First-principles data

scalar-relativistic r2SCAN gives a neutral Kr atom interacting with a neutral Lu atom in vacuum (lowest electronic state found, relative to the separate atoms) (remark: not checked against measurements) an E_int at R = 3.75 Å of 0.016 eV.
scalar-relativistic MP2 predicts that a neutral C atom interacting with a neutral Mn atom in vacuum (lowest electronic state found, relative to the separate atoms) (remark: not checked against measurements; far from CCSD(T), as second order isn't enough) has an E_int at R = 1 Å of 13.57 eV and an E_int at R = 1.1 Å of 5.711 eV.
scalar-relativistic CCSD(T) gives a neutral K atom interacting with a neutral Ge atom in vacuum (lowest electronic state found, relative to the separate atoms) (remark: not checked against measurements) an E_int at R = 1.8 Å of 5.524 eV, an E_int at R = 2 Å of 2.772 eV, an E_int at R = 2.2 Å of 0.913 eV, an E_int at R = 2.4 Å of -0.320 eV and an E_int at R = 2.6 Å of -0.994 eV.
scalar-relativistic LDA gives a neutral Ta atom interacting with a neutral Os atom in vacuum (lowest electronic state found, relative to the separate atoms) (remark: not checked against measurements; lacks spin-orbit coupling, which matters here) an E_int at R = 1.8 Å of -6.547 eV and an E_int at R = 2 Å of -8.498 eV.
scalar-relativistic LDA predicts that a single gas-phase pair of neutral Kr atoms (lowest electronic state found, relative to the separate atoms) (remark: the same calculation in r2SCAN missed its lab check on noble gases' repulsion below 80 eV) has an E_int at R = 2.2 Å of 3.973 eV, an E_int at R = 2.4 Å of 2.000 eV, an E_int at R = 2.6 Å of 0.951 eV, an E_int at R = 2.8 Å of 0.414 eV, an E_int at R = 3 Å of 0.150 eV and an E_int at R = 3.25 Å of 0.013 eV.
scalar-relativistic LDA predicts that a neutral V atom interacting with a neutral Pt atom in vacuum (lowest electronic state found, relative to the separate atoms) (remark: not checked against measurements) has an E_int at R = 0.3 Å of 9958.3 eV, an E_int at R = 0.35 Å of 6641.1 eV, an E_int at R = 0.4 Å of 4528.0 eV, an E_int at R = 0.45 Å of 3172.3 eV, an E_int at R = 0.5 Å of 2287.0 eV and an E_int at R = 0.6 Å of 1255.6 eV.
scalar-relativistic MP2 predicts that an isolated pair of neutral Al and Br atoms (lowest electronic state found, relative to the separate atoms) (remark: not checked against measurements) has an E_int at R = 0.5 Å of 939.6 eV, an E_int at R = 0.6 Å of 541.3 eV, an E_int at R = 0.7 Å of 314.3 eV, an E_int at R = 0.8 Å of 192.5 eV, an E_int at R = 0.9 Å of 124.4 eV and an E_int at R = 1 Å of 83.39 eV.
scalar-relativistic ωB97M-V gives an isolated pair of neutral Na and Sr atoms (lowest electronic state found, relative to the separate atoms) (remark: not checked against measurements) an E_int at R = 1.1 Å of 59.35 eV, an E_int at R = 1.2 Å of 42.44 eV, an E_int at R = 1.3 Å of 30.46 eV, an E_int at R = 1.4 Å of 21.80 eV, an E_int at R = 1.5 Å of 15.78 eV and an E_int at R = 1.6 Å of 11.62 eV.
scalar-relativistic PBE0 predicts that a neutral P atom interacting with a neutral Cs atom in vacuum (lowest electronic state found, relative to the separate atoms) (remark: not checked against measurements) has an E_int at R = 1.2 Å of 77.00 eV, an E_int at R = 1.3 Å of 52.34 eV, an E_int at R = 1.4 Å of 35.06 eV, an E_int at R = 1.5 Å of 23.19 eV, an E_int at R = 1.6 Å of 15.16 eV and an E_int at R = 1.8 Å of 6.209 eV.
scalar-relativistic r2SCAN gives a neutral Pd atom interacting with a neutral Os atom in vacuum (lowest electronic state found, relative to the separate atoms) (remark: not checked against measurements) an E_int at R = 0.4 Å of 7846.4 eV, an E_int at R = 0.45 Å of 5426.6 eV, an E_int at R = 0.5 Å of 3846.6 eV, an E_int at R = 0.6 Å of 2084.7 eV, an E_int at R = 0.7 Å of 1193.3 eV and an E_int at R = 0.8 Å of 693.3 eV.
scalar-relativistic LDA gives an isolated pair of neutral Cu and Rb atoms (lowest electronic state found, relative to the separate atoms) (remark: not checked against measurements) an E_int at R = 1.2 Å of 43.40 eV, an E_int at R = 1.3 Å of 27.31 eV, an E_int at R = 1.4 Å of 16.98 eV, an E_int at R = 1.5 Å of 10.34 eV, an E_int at R = 1.6 Å of 6.087 eV and an E_int at R = 1.8 Å of 1.571 eV.
scalar-relativistic r2SCAN gives a neutral S atom interacting with a neutral K atom in vacuum (lowest electronic state found, relative to the separate atoms) (remark: not checked against measurements) an E_int at R = 0.15 Å of 10692.4 eV, an E_int at R = 0.2 Å of 6137.2 eV, an E_int at R = 0.25 Å of 3896.2 eV, an E_int at R = 0.3 Å of 2694.4 eV, an E_int at R = 0.35 Å of 1877.0 eV and an E_int at R = 0.4 Å of 1329.2 eV.
scalar-relativistic Hartree-Fock predicts that a neutral C atom interacting with a neutral Tl atom in vacuum (lowest electronic state found, relative to the separate atoms) (remark: not checked against measurements) has an E_int at R = 0.2 Å of 7676.6 eV, an E_int at R = 0.25 Å of 4770.1 eV, an E_int at R = 0.3 Å of 3131.2 eV, an E_int at R = 0.35 Å of 2118.4 eV, an E_int at R = 0.4 Å of 1483.3 eV and an E_int at R = 0.45 Å of 1072.6 eV.
scalar-relativistic LDA predicts that a neutral B atom interacting with a neutral Al atom in vacuum (lowest electronic state found, relative to the separate atoms) (remark: not checked against measurements) has an E_int at R = 0.3 Å of 741.8 eV, an E_int at R = 0.35 Å of 528.4 eV, an E_int at R = 0.4 Å of 381.3 eV, an E_int at R = 0.45 Å of 279.0 eV, an E_int at R = 0.5 Å of 207.1 eV and an E_int at R = 0.6 Å of 119.7 eV.
scalar-relativistic CCSD(T) gives a neutral I atom interacting with a neutral Ba atom in vacuum (lowest electronic state found, relative to the separate atoms) (remark: not checked against measurements) an E_int at R = 0.4 Å of 7299.7 eV, an E_int at R = 0.45 Å of 5231.5 eV, an E_int at R = 0.5 Å of 3828.2 eV, an E_int at R = 0.6 Å of 2111.2 eV, an E_int at R = 0.7 Å of 1284.2 eV and an E_int at R = 0.9 Å of 532.7 eV.
scalar-relativistic ωB97M-V gives an isolated pair of neutral Cu and In atoms (lowest electronic state found, relative to the separate atoms) (remark: not checked against measurements) an E_int at R = 0.7 Å of 650.8 eV, an E_int at R = 0.8 Å of 398.4 eV, an E_int at R = 0.9 Å of 251.6 eV, an E_int at R = 1 Å of 160.4 eV, an E_int at R = 1.1 Å of 101.5 eV and an E_int at R = 1.2 Å of 63.95 eV.